Computed values

r2SCAN+rVV10 gives Ba8Pd3Cu [R-3m] a formation energy per atom of -0.29 eV atom⁻¹. r2SCAN predicts that Mn$_{4}$Pd$_{4}$Pt$_{5}$ [I4/m, no. 87] has a formation energy per atom of -0.49 eV atom⁻¹.